First-principles data

otherwise H-terminated Si(110), reaction GeCl3* + H* → GeCl2* + HCl(g) (elimination from an adsorbed fragment; the group's Cl leaves with the other site's H, and its Ge atom bonds to that site) at two bonded surface atoms (Ge-GeCl3 and Ge-H), periodic cell with a 1.25 nm² cross section by HSE06-D3(BJ)//r²SCAN+rVV10 (remark: not checked against measurements) → reaction energy (to the separated products) 2.08 eV, reaction energy (to the adsorbed products, before desorption) 1.81 eV, desorption energy of the gaseous product 0.27 eV
O-covered Ir(111) (0.25 ML, fcc sites, 2×2), C atom (in C10H10Co2O4; bonded to O and 2 Co, and to Ir of the surface) of reacted dicobalt hexacarbonyl tert-butylacetylene (split into C10H10Co2O4 (on Ir), CO (on Ir and O) and CO2 (with O from the slab, with no bond to the surface)), adsorbed at a surface density of 0.98 × 10¹⁴ per cm² by PBEsol ΔSCF on r²SCAN+rVV10 geometries (remark: not checked against measurements; other products may be lower) → core-level C 1s binding-energy shift (relative to C bonded to O and Co in gaseous CCTBA, a mean over 6 such atoms, after adding the adsorbate-free surface's work function) -1.95 eV
ScAl7N8 (Cm), Ir on Sc's site, an ordered alloy by r²SCAN with HSE06 band edges (remark: spin-orbit coupling matters here, and is left out; less sure for a partly filled d or f shell; the host's gap may be too narrow) → transition level above valence band (-1/-2) 4.27 eV, transition level below conduction band (-1/-2) 1.08 eV
reaction Al(iPr-amd)(CH3)* → Al(iPr-amd)* + CH3* on Co(0001), iPr-amd: N,N'-diisopropylacetamidinate by RPBE//rev-vdW-DF2 (remark: this method puts whole depositions too far uphill) → reaction energy (each species adsorbed separately) -0.73 eV